Simulation summary

Compound & Symmetry & Theory & Formation energy referenced to the P3m1 phases of RbKPtC$_{2}$ and RbNaPtC$_{2}$ [meV/atom] \\
\hline
Pt₂NaKRb₂C₄ & No. 8 & AM05 & -0.090 \\